Computed values

According to HSE06+D3, a two-dimensional (2D) nanosheet of ScBr3 in #148 (4-layer slab) (remark: doubtful: the cell may not be fully relaxed) has a cleaving energy of 0.16 J/m^2.

According to r2SCAN+D3(BJ), a two-dimensional (2D) nanosheet of GeSeTe in #156 (1L) has a cleaving energy of 0.34 J/m^2.

At the r2SCAN+D3(BJ) level, a sheet of In2Ga2SSe3 in Pm (2 layers) shows a cleaving energy of 0.26 J/m^2.

At the vdW-DF3-opt2 level, a two-dimensional (2D) nanosheet of Ti2PS2 in #166 (3-layer slab) shows a cleaving energy of 0.45 J/m^2.